DFT results

Crystal & Space group & Case & Method & Remark & Highest-frequency Γ mode without LO–TO splitting [cm-1] \\
\hline
Sc$_{3}$Pt$_{2}$Al & Immm & -2% biaxial strain in the (001) plane & r²SCAN & without LO-TO splitting & 392 \\
MoBr6 & R-3 & at 4 GPa & r2SCAN+rVV10 & without LO-TO splitting & 249 \\
NaMoTl$_{2}$F$_{6}$ & Fm$\bar{3}$m & +2% biaxial strain in the (111) plane, other dimensions held & HSE06 & without LO-TO splitting & 510 \\
MgGa2Se3Te & P1 & -0.75% uniaxial strain along [010] & r²SCAN & without LO-TO splitting & 280 \\
L12 PtPd$_{3}$ & Pm$\bar{3}$m & - & HSE06 & without LO-TO splitting & 221 \\
Cd$_{4}$TaNbN$_{6}$ & C2 & - & PET-OMat-S (machine-learned potential) & without LO-TO splitting & 745 \\
NbPt & P4/nmm & - & HSEsol & without LO-TO splitting & 262 \\
In$_{2}$Ti$_{2}$O$_{7}$ & C2/m & -3% biaxial strain in the (001) plane, other dimensions held & PBEsol & without LO-TO splitting & 928 \\
ordered Mg$_{0.5}$Zn$_{0.5}$Pd & Cmmm & - & PBEsol & without LO-TO splitting & 297 \\
ordered InP$_{0.2}$As$_{0.8}$ & R3m & - & r²SCAN & without LO-TO splitting & 315 \\
NiCu$_{3}$ & Pmmm & - & MACE-MPA-0 (machine-learned potential) & without LO-TO splitting & 246 \\
PbPtO4 & I4_1md & constrained to the SnPtO4 lattice & PBEsol & without LO-TO splitting & 806 \\
La$_{3}$YBi$_{4}$ & Cmmm & - & r²SCAN & without LO-TO splitting & 147 \\
MoVTe$_{4}$ & P$\bar{6}$m2 & -3% uniaxial strain along [1-100] & r2SCAN+rVV10 & without LO-TO splitting & 310 \\
FrTl$_{2}$NbS$_{4}$ & I$\bar{4}$2m & -1.6% uniaxial strain along [110] & PBEsol & without LO-TO splitting & 420 \\
ordered W$_{0.375}$Mo$_{0.625}$ & P$\bar{4}$m2 & - & EAM (force field) & without LO-TO splitting & 274 \\